[RPBE on r2SCAN geometries] ScAl (space group No. 221), vacancy-mediated Sb diffusion, on Al's site, paired with a vacancy of Al (remark: not checked against measurements; the whole cell distorts, so it may depend on the cell's size; an upper bound; activation energies built on it missed their lab check): migration barrier in all three dimensions = 2.38 eV, energy of the highest solute–vacancy exchange transition state above the lowest-energy solute–vacancy pair = 1.85 eV
[HSE06-D3(BJ)//r2SCAN+rVV10 with a ωB97M-V cluster correction] α-cristobalite SiO2(101) with a surface NH2 density of 4.9 nm⁻², etch step (*O)SiF3 + Cl2(g) → *OCl + SiClF3(g) (Cl2 breaking the last Si-O back bond; once the site has reacted with 2 HF), 1.63 nm² cell (remark: r2SCAN+rVV10 missed its lab check on barriers; a lower path may exist; the surface is metastable, as it has a lower form): activation barrier relative to the adsorbed reactants = 3.72 eV, ETS (relative to separated reactants) = 3.31 eV, reverse activation barrier with respect to the adsorbed final state = 2.07 eV
[PBEsol on r2SCAN geometries] an extra Ni atom in amorphous GeSe, charge +3, Fermi level at mid-gap, mean over cells' lowest sites (remark: not checked against measurements; a learned potential made the glass; charge or spin leaves the guest in some cells): solution energy referenced to bulk Ni = 0.53 eV, solution energy referenced to the isolated Ni atom = -4.93 eV
[HSE06 on r2SCAN geometries] a-InGaZnO (In:Ga:Zn = 4:1:1), O atom (bonded to 2 In, 1 Ga and 1 Zn; 2.40 Å from the defect) at interstitial H (charge +1; as a hydroxyl; nearest metals In at 2.7 Å, Zn at 2.7 Å, Zn at 2.8 Å, In at 2.8 Å and In at 2.9 Å) (remark: such values missed their lab check; a learned potential made the glass): ¹⁷O quadrupole coupling C_Q (eQV_zz/h) = -2.00 MHz
[DFT (PBEsol)] HfO2, tetragonal, S.G. P42/nmc, cation sites 6.25% Al and 6.25% V, stress-free, one quasi-random Hf28Al2V2O64 cell (remark: the same calculation in r2SCAN+rVV10 missed its lab check; the tetragonal cell is distorted, and is tetragonal only on average): ΔE relative to the polar Pca2_1 phase = -14.3 meV per formula unit
[ωB97M-V//r2SCAN+rVV10] hydroxylated (001) surface of anatase TiO2, bearing 4.7 terminal OH groups per square nanometre, reaction O-H* + Si2Cl6 → O-Si(SiCl3)Cl2* + HCl (first ligand exchange; SiCl3 = trichlorosilyl), 1.28 nm² cell (remark: not checked against measurements): reaction energy for the lowest-energy site found, between separated reactants and separated products = -0.77 eV
[PBEsol on HSE06 geometries] monoclinic ZrO2, La–Cl defect pair (La_Zr–Cl_O), charge -1, spin 1/2, on the O site with 3 Zr at a mean 2.09 Å, about C1 symmetry, nucleus: Zr with 7 O at 2.06 to 2.30 Å, 3.09 Å from the atom with the most spin: Voronoi atomic spin population ρ = 0.169 electrons
[r2SCAN molecular dynamics] clean Si(100)-p(2×2) with buckled dimers, one impact of a neutral 50 eV Xe atom, incident along the normal, aimed at a point 0.1 Å from the highest Si atom, on a line that passes 0.10 Å from Si at the top and 1.82 Å from Si 1.4 Å below the top, slab at 0 K, at the moment of the greatest force on the projectile (remark: one trajectory, not a mean): force experienced by the projectile = 28.7 eV/Å, distance between the projectile and the nearest Si atom = 1.83 Å, projectile kinetic energy = 34.46 eV